We ran DFT-LDA on Al2PAs (P21/m) and found that its average volume per atom is 21.9 A^3/atom. When LiLa2FeO6 (R-3) is calculated with r2SCANh (remark: not the ground state), the calculated bandgap is 2.27 eV.